{"compound": "PtAs", "space_group": "P6_3/mmc, #194", "system": "substitutional Ge on the As site (Ge_As), 12.5% Ge substitution", "method": "DFT-r2SCAN", "lattice constant a [Å]": 3.866, "lattice constant c [Å]": 5.473, "mean distance from the doped site to its 6 nearest neighbours [Å]": 2.577, "change in volume per atom [%]": -0.416}
{"compound": "MgCd2O3", "space_group": "P3m1", "method": "DFT-PBE", "lattice constant a [Å]": 3.481, "lattice constant c [Å]": 8.732, "density [g/cm³]": 5.385, "mean distance to the nearest neighbour [Å]": 2.102, "shortest distance between two atoms [Å]": 1.967}
{"compound": "Pb2NbTiO6", "space_group": "Pmm2, #25", "method": "DFT-PBEsol", "lattice constant a [Å]": 3.985, "lattice constant b [Å]": 7.975, "lattice constant c [Å]": 3.985, "density [g/cm³]": 8.537, "mean distance to the nearest neighbour [Å]": 2.101, "mean distance from Nb to its 6 nearest neighbours [Å]": 2.000}
{"compound": "MgSc2S4", "space_group": "I41/amd", "system": "Y substituting for Sc, 1 in 8", "method": "DFT-r2SCAN", "lattice constant a [Å]": 7.587, "lattice constant c [Å]": 10.71, "mean distance from the doped site to its 6 nearest neighbours [Å]": 2.707, "change in volume per atom [%]": 1.706}
{"compound": "TaNb3C3", "space_group": "R3m, #160", "system": "substitutional Ti on the Nb site (Ti_Nb) (site 2 of 3), biaxially strained by +1.5% in the ordered crystal's own (0001) plane, 1 out of 12", "method": "DFT-PBE", "lattice constant a [Å]": 3.187, "lattice constant c [Å]": 30.36, "mean distance from the doped site to its 3 nearest neighbours [Å]": 2.149, "change in volume per atom [%]": -0.298}
{"compound": "Ti2SiGe", "space_group": "Pmmm", "method": "DFT-PBE", "lattice constant a [Å]": 3.670, "lattice constant b [Å]": 3.781, "lattice constant c [Å]": 4.457, "density [g/cm³]": 5.275, "mean distance to the nearest neighbour [Å]": 2.634, "mean distance from Ti to its 12 nearest neighbours [Å]": 2.815}
{"compound": "TaNbCN", "space_group": "P3m1, #156", "method": "DFT-r2SCAN", "lattice constant a [Å]": 3.024, "lattice constant c [Å]": 5.499, "density [g/cm³]": 11.43, "mean distance to the nearest neighbour [Å]": 2.209, "shortest distance between two atoms [Å]": 2.198}
{"compound": "PdNiGe2", "space_group": "Pmn2_1, #31", "method": "DFT-PBEsol", "lattice constant a [Å]": 3.515, "lattice constant b [Å]": 5.537, "lattice constant c [Å]": 5.977, "density [g/cm³]": 8.860, "mean distance to the nearest neighbour [Å]": 2.405, "shortest distance between two atoms [Å]": 2.397}
{"compound": "TiMoS4", "space_group": "Cm, #8", "method": "PBE+D3(BJ)", "lattice constant a [Å]": 11.68, "lattice constant b [Å]": 3.203, "lattice constant c [Å]": 5.634, "density [g/cm³]": 4.350, "mean distance to the nearest neighbour [Å]": 2.397, "β of the conventional cell [°]": 99.81}
{"compound": "InLiO", "space_group": "P4/mmm, #123", "method": "DFT-PBEsol", "lattice constant a [Å]": 2.983, "lattice constant c [Å]": 4.460}
{"compound": "LaLuSi2O7", "space_group": "C2, #5", "system": "substitutional Al on the Si site (Al_Si), 16.7% Al substitution", "method": "DFT-PBEsol", "lattice constant a [Å]": 7.050, "lattice constant b [Å]": 9.021, "lattice constant c [Å]": 4.757, "mean distance from the doped site to its 4 nearest neighbours [Å]": 1.759, "change in volume per atom [%]": 0.959}
{"compound": "Bi2Sb2S3Te3", "system": "substitutional Pb on the Sb site (Pb_Sb) (6-fold site) in a sheet, substitution level 1/4", "method": "DFT-PBE", "lattice constant a [Å]": 4.194, "lattice constant b [Å]": 7.347, "height between the outermost atoms [Å]": 7.396, "mean distance from the doped site to its 6 nearest neighbours [Å]": 3.158, "change in area per atom [%]": 1.980}